First-principles data

Task: estimate the rev-vdW-DF2 result for rhombohedral ordered In0.2Al0.8P [R3m].
Answer: m_e* 0.34 m0

Task: estimate the DFT (PBEsol) result for trigonal ordered KSe0.75S0.25 [P3m1].
Answer: m_e* 0.48 m0

Task: estimate the optB88-vdW result for trigonal SrAg2Se2 (strontium silver selenide) [P-3m1].
Answer: m_e* 0.10 m0

Task: estimate the DFT-LDA result for tetragonal Br2F4Rb2Se [I4/mmm] (remark: doubtful).
Answer: m_e* 0.42 m0

Q: What does optB88-vdW give for monoclinic Ge2LuO7Sc [C2]?
A: The m_e* is 0.45 m0.

Task: estimate the DFT-LDA result for tetragonal GaAl2N3 (gallium aluminum nitride) [I-4m2] (-2% biaxial strain in the (001) plane).
Answer: m_e* 0.38 m0

Q: What does DFT-LDA give for tetragonal Cd4SeTe4Zn [I-4m2]?
A: The m_e* is 0.06 m0.

Task: estimate the DFT (PBEsol) result for trigonal BaCdO2 (barium cadmium oxide) [P3_121].
Answer: m_e* 0.41 m0